DFT results

Within r2SCAN+rVV10, rhombohedral GaPdBa2 in R3m is found to have a colour CIELAB (L*) of 82, a colour CIELAB (a*) of -5, a colour CIELAB (b*) of 18 and a colour CIELAB (C*) of 19.
Within r2SCAN+U+rVV10, trigonal RbGeVI6 in P312 is found to have a hole mass (in the ab plane) of 1.6 m_e and a hole mass (along c) of 6.4 m_e.
Within r2SCAN shifted to the HSE06 gap, monoclinic WCuCa2O6 in P2_1/c is found to have an onset of direct absorption at 1 per μm of 3.37 eV, a calculated onset above band gap of 0.50 eV, an onset of direct absorption at 10 per μm of 3.39 eV, a direct absorption at 589 nm of 0.00 per μm and an efficiency of an ideal solar cell 0.5 μm thick by direct absorption of 1.4 %.
triclinic C16H16CoN2O4 in P-1 was studied in r2SCAN+rVV10, where its mean Bader basin volume (N) equals 13.0 Å³, its mean Bader basin volume (H) equals 6.2 Å³, its mean Bader basin volume (Co) equals 9.8 Å³, its mean Bader basin volume (C) equals 9.2 Å³ and its mean Bader basin volume (O) equals 15.6 Å³.
monoclinic C16H24Cl4N2Pd in C2 was studied in r2SCAN+rVV10, where its electrons per atom (filled shells, N 2p) equals 3.9, its band centre from the valence band top (filled shells, N 2p) equals -7.95 eV, its electrons per atom (filled shells, H 1s) equals 0.6, its band centre from the valence band top (filled shells, H 1s) equals -6.05 eV, its electrons per atom (filled shells, Pd 4d) equals 8.8 and its band centre from the valence band top (filled shells, Pd 4d) equals -1.41 eV.
rhombohedral Cr2ZnSrO8 in R-3 was studied in r2SCAN, where its volume equals 12.4 Å³ per atom.
Within r2SCAN, tetragonal Zr2Ge in I4/mmm is found to have a colour CIELAB (L*) of 78, a colour CIELAB (a*) of 1, a colour CIELAB (b*) of 5 and a colour CIELAB (C*) of 5.
Within r2SCAN+rVV10, Rb2LiCmCl6 in Fm-3m is found to have a highest NQR line (Cl) of 2.99 MHz.